Q: What does r2SCAN+D3(BJ) give for WSeS (Imm2)?
A: The energy relative to the C2/m order with 65% unlike pairs is -0.064 meV/atom.